Simulation summary

Ni₅Pd intermetallic (P4/mmm, No. 123); r2SCAN+rVV10; atomic volume: 11.2 A^3/atom